Simulation summary

With N12, we obtain for K2NaCrF6 (Fm-3m) a total magnetic moment per atom of 0.30 μB per atom.

Calculations on Sn$_4$Si$_3$C (Cm) with SG4 yield a N(E) within ~0.4 eV of E$_F$ of 0.151 states/eV per atom.